| Crystal | Space group | System | Theory | Remark | Directionally averaged hole effective mass (harmonic mean) [m_0] | expt. |
|---|---|---|---|---|---|---|
| Cu$_{2}$GaAlO$_{4}$ | P2/m | - | PBEsol | doubtful | 1.084 | - |
| SnSi$_{2}$Ge$_{3}$ | Imm2 | -1% uniaxial strain parallel to [010] | PBEsol | doubtful: the gap is so narrow that the bands may be inverted | 0.085 | - |
| zinc-blende CdS | F-43m | at 1 GPa | r²SCAN | - | 0.330 | CdS (wurtzite, zincblende) at ambient pressure: hole mass 0.8 m_e (300 K) |
| ordered Ge$_{0.25}$Si$_{0.75}$ | Pmm2 | pressure: 2 GPa | PBE | - | 0.194 | - |
| Sn$_{2}$ZrTiO$_{6}$ | Fm-3m | - | WC | - | 0.365 | - |
| delafossite AgTaN$_{2}$ | - | +2% (0001) biaxial strain, out-of-plane dimension fixed | mBJ | - | 0.472 | - |
| InAl$_{2}$GaPAs$_{3}$ | Pm | +1% (001) biaxial strain | RPBE | doubtful | 0.186 | - |
| RbAuSe | Cmcm | - | r²SCAN | - | 0.805 | - |